DFT results

Formula & Symmetry & Method & Result \\
\hline
barium scandium hafnium selenide (BaSc$_{2}$Hf$_{4}$Se$_{12}$) & P$\bar{3}$1m, #162 & r2SCAN+rVV10 & energy of formation -1.75 eV per atom \\
lanthanum nickel oxide (LaNiO$_{3}$) & Pnma, #62 & DFT (r2SCAN) & mean surface energy of the equilibrium shape 1.36 J/m²; flatness of the equilibrium shape 1.01; elongation of the equilibrium shape 1.03; sphericity of the equilibrium shape 0.93; formation energy of a 5 nm particle -2.365 eV per atom \\